DFT results

r2SCAN molecular dynamics run on hydroxylated (001) surface of monoclinic ZrO2 with 7.5 bridging OH per nm², recoil ejection of OH from the surface, one run with OH recoiling as a unit at an initial 7.275 eV along the outward normal, bound to the surface by 2 O–Zr bonds, its O starting 0.48 Å below the uppermost atom, 1.07 nm² supercell at 0 K finished: Δz(OH, t = 6.06 fs) = 0.54 Å, Δz(OH, t = 12.74 fs) = 1.06 Å, Δz(OH, t = 20.37 fs) = 1.58 Å, Δz(OH, t = 27.59 fs) = 2.00 Å, Δz(OH, t = 38.09 fs) = 2.54 Å, Δz(OH, t = 49.99 fs) = 3.05 Å